DFT results

Ca3C3I2 (space group Cmcm) by r2SCAN+rVV10 → volumetric mass density 3.86 g/cm³, E_compound − E_competing phases 82 meV per atom, cohesive energy per atom 4.88 eV per atom
YPSe3 (space group P-1) by r2SCAN+rVV10 → volumetric mass density 4.81 g/cm³, E_compound − E_competing phases 52 meV per atom, cohesive energy per atom 4.30 eV per atom
BeZn2O3 (space group Cc) by r2SCAN → volumetric mass density 5.27 g/cm³
GaFeCu2S4 (space group I-42m) by r2SCAN → volumetric mass density 4.30 g/cm³, E_compound − E_competing phases 25 meV per atom, cohesive energy per atom 3.98 eV per atom
AlGa2Ho4Si2 (space group Cmcm) by r2SCAN → volumetric mass density 7.64 g/cm³, E_compound − E_competing phases 36 meV per atom, N(EF) 0.49 per eV per atom
Cu2Se3 (space group Pmn21) by r2SCAN+rVV10 → volumetric mass density 6.18 g/cm³, E_compound − E_competing phases 19 meV per atom, cohesive energy per atom 3.42 eV per atom, N(EF) 0.59 per eV per atom
Au2TaF3 (space group P1) by r2SCAN → volumetric mass density 10.98 g/cm³, E_compound − E_competing phases 56 meV per atom, cohesive energy per atom 4.95 eV per atom, N(EF) 0.22 per eV per atom
InPd3As3 (space group P1) by r2SCAN+rVV10 → volumetric mass density 8.61 g/cm³, E_compound − E_competing phases 129 meV per atom, cohesive energy per atom 3.91 eV per atom, N(EF) 0.29 per eV per atom
AlMnSi2 (space group Cmmm) by r2SCAN → volumetric mass density 3.89 g/cm³, E_compound − E_competing phases 139 meV per atom, cohesive energy per atom 4.14 eV per atom, N(EF) 0.27 per eV per atom
Ga2Ag3P3 (space group P1) by r2SCAN+rVV10 → volumetric mass density 6.04 g/cm³, E_compound − E_competing phases 74 meV per atom, cohesive energy per atom 3.47 eV per atom, N(EF) 0.15 per eV per atom
Tc4Mn2CuCaO12 (space group Immm) by r2SCAN+U → volumetric mass density 6.07 g/cm³, E_compound − E_competing phases 34 meV per atom
Nb2RuO5 (space group Cmcm) by r2SCAN → volumetric mass density 6.25 g/cm³, E_compound − E_competing phases 526 meV per atom, cohesive energy per atom 6.17 eV per atom, N(EF) 0.22 per eV per atom
HfSc2N (space group R-3m) by r2SCAN → volumetric mass density 6.75 g/cm³, E_compound − E_competing phases 20 meV per atom, cohesive energy per atom 5.88 eV per atom, N(EF) 0.48 per eV per atom
InV2Ta (space group Pm-3m) by r2SCAN → volumetric mass density 9.62 g/cm³, E_compound − E_competing phases 10 meV per atom, cohesive energy per atom 5.03 eV per atom
V8Al2LuNaCs2Si14O46 (space group P2) by r2SCAN+U+rVV10 → volumetric mass density 3.29 g/cm³, E_compound − E_competing phases 106 meV per atom
Zr2AlSe6 (space group Pm) by r2SCAN+rVV10 → volumetric mass density 4.94 g/cm³, E_compound − E_competing phases 29 meV per atom, cohesive energy per atom 4.85 eV per atom, N(EF) 0.03 per eV per atom
Hf2AlO3 (space group Cmcm) by r2SCAN → volumetric mass density 7.97 g/cm³, E_compound − E_competing phases 105 meV per atom, cohesive energy per atom 7.01 eV per atom, N(EF) 0.12 per eV per atom
InSbTe2 (space group R-3m) by r2SCAN+rVV10 → volumetric mass density 6.49 g/cm³, E_compound − E_competing phases 86 meV per atom, cohesive energy per atom 2.79 eV per atom, N(EF) 0.05 per eV per atom
ZnInTe (space group P-4m2) by r2SCAN+rVV10 → volumetric mass density 6.13 g/cm³, E_compound − E_competing phases 104 meV per atom, cohesive energy per atom 2.53 eV per atom, N(EF) 0.28 per eV per atom
InTi3S6 (space group P-31m) by r2SCAN → volumetric mass density 3.22 g/cm³, E_compound − E_competing phases 38 meV per atom, cohesive energy per atom 4.80 eV per atom, N(EF) 0.39 per eV per atom
Fe3AsO6 (space group R3) by r2SCAN+U → volumetric mass density 3.43 g/cm³, E_compound − E_competing phases 218 meV per atom
TiEuPrO4 (space group P-1) by r2SCAN+U → volumetric mass density 6.94 g/cm³, E_compound − E_competing phases 21 meV per atom
ScGeBO5 (space group P212121) by r2SCAN → volumetric mass density 4.72 g/cm³, E_compound − E_competing phases 108 meV per atom, cohesive energy per atom 6.16 eV per atom
Sn2ZnCdSb4 (space group I-42m) by r2SCAN+rVV10 → volumetric mass density 5.74 g/cm³, E_compound − E_competing phases 11 meV per atom, cohesive energy per atom 2.70 eV per atom, N(EF) 0.04 per eV per atom